Simulation summary

Pca2₁ HfO2 with 6.25% Al on cation sites and compensating vacancies on 1.56% of O sites, dopants filling adjacent cation planes perpendicular to the b axis in turn, Hf30Al2O63 cell at zero stress, coherent polarization reversal in which polar layers become spacers and vice versa / r2SCAN (remark: not checked against measurements) / energy of the reversed state relative to the start, with the dopants left in place 8.1 meV per formula unit / spontaneous polarization (half the charge switched along c) 41.8 μC/cm²
polar o-HfO2 with 3.12% of the cations replaced by Sr and 1.56% of the O sites left vacant as compensation, (111) film, +2% biaxial strain, Hf31SrO63 SQS cell, homogeneous polarization switching with polar and spacer layers interchanged / PBEsol (remark: not checked against measurements) / energy of the reversed state relative to the start, with the dopants left in place 11.7 meV per formula unit / spontaneous polarization (half the charge switched along c) 45.6 μC/cm²
ZrO2 (polar orthorhombic, No. 29) doped with Gd and Ta on 6.25% and 6.25% of the cation sites respectively, fully relaxed, one Zr28Gd2Ta2O64 SQS, uniform switching through the tetragonal P4_2/nmc structure / r²SCAN+rVV10 (remark: not checked against measurements) / energy of the reversed state relative to the start, with the dopants left in place -4.2 meV per formula unit / spontaneous polarization (half the charge switched along c) 52.9 μC/cm²
germanium-doped ZrO2 in the polar Pca2_1 phase, Ge on 6.25% of cation sites, (001) film, +1% biaxial strain, Zr30Ge2O64 SQS cell, homogeneous polarization switching with polar and spacer layers interchanged / PBEsol (remark: not checked against measurements) / energy of the reversed state relative to the start, with the dopants left in place 0.0 meV per formula unit / spontaneous polarization (half the charge switched along c) 40.4 μC/cm²
polar orthorhombic ZrO2 (S.G. 29, Pca21), 6.25% O site vacancies, uncompensated, σ = 0, Zr32O60 cell, uniform +P → tetragonal → −P switching / r2SCAN (remark: not checked against measurements) / energy of the reversed state relative to the start, with the dopants left in place 0.3 meV per formula unit / spontaneous polarization (half the charge switched along c) 55.3 μC/cm²
ZrO2 (polar orthorhombic, No. 29) doped with Sc and Ta on 3.12% and 3.12% of the cation sites respectively, no applied stress, Zr30ScTaO64 quasirandom supercell (one configuration), homogeneous reversal via polar-spacer layer interchange / LDA (remark: not checked against measurements) / energy of the reversed state relative to the start, with the dopants left in place -0.2 meV per formula unit / spontaneous polarization (half the charge switched along c) 56.5 μC/cm²
polar o-HfO2 with 3.12% of the cations replaced by Mg and 1.56% of the O sites left vacant as compensation, no applied stress, Hf31MgO63 quasirandom supercell (one configuration), homogeneous reversal via polar-spacer layer interchange / r2SCAN (remark: not checked against measurements) / energy of the reversed state relative to the start, with the dopants left in place 17.4 meV per formula unit / spontaneous polarization (half the charge switched along c) 49.1 μC/cm²
polar o-ZrO2 with 3.12% of the cations replaced by Sr and 1.56% of the O sites left vacant as compensation, ε = +3% (biaxial), (001) film, Zr31SrO63 SQS supercell, uniform P reversal along the tetragonal-mediated path / LDA (remark: not checked against measurements; the tetragonal structure is no minimum here, so the path may pass by others) / energy of the reversed state relative to the start, with the dopants left in place 15.1 meV per formula unit / spontaneous polarization (half the charge switched along c) 41.4 μC/cm²